With DLPNO-CCSD(T)/CBS//B3LYP-D4 plus ωB97M-V/SMD solvation, we obtain for the aqueous cleavage of the Si-Si bond of SiH3-SiH3 (a cluster model of silicon) by water (6 further explicit waters, in pure water, associative path) (remark: this method missed its lab check) an overall free-energy barrier ΔG‡ (25 °C, largest climb from the reactants or any earlier minimum) of 136.1 kJ/mol and a log10 k (Eyring, per bond, k in s⁻¹, 25 °C, pure water) of -11.0.